DFT results

[GGA-PBEsol] Ti4MoNi in P4/mmm, tetragonal, neutral antisite molybdenum on the titanium sublattice (Mo_Ti) (next to 4 Mo, 1 Ni and 9 Ti), cell size N_atoms = 24: DOS within ~0.4 eV of EF = 1.247 states/eV per atom
[HSE] Al2SiO5 in Pnnm, Bi substituting for Al (6-fold site), 1 in 8: lattice constant a = 8.123 Å, cell parameter along the b axis = 8.109 Å, c = 5.655 Å, relative change in volume per atom = 8.692 %
[HSE] LaSnSe in P4/nmm, tetragonal (remark: doubtful: it includes the strain energy of another functional's geometry): E_form = -1.50 eV atom⁻¹
[HSE] Pt3Cu2 in P4/m, neutral Cu vacancy, 30-atom cell: DOS within ~0.4 eV of EF = 0.587 states/eV per atom
[HSE] Co5Cu in P-6m2, hexagonal (remark: doubtful: the run may have ended in a false, metastable or unconverged electronic or spin state): magnetic moment per atom = 1.60 Bohr magnetons per atom
[HSEsol] AuSn5P4 in I4/mmm, (100) surface, 3.9 Å film: E_vac − EF = 4.79 eV
[N12] Mn4Ni5PdCu2 in I4mm: theoretical VBM–CBM gap = 0.00 eV
[r2SCAN+SOC] 2H-niobium disulphide: DOS within ~0.4 eV of EF = 0.689 states/eV per atom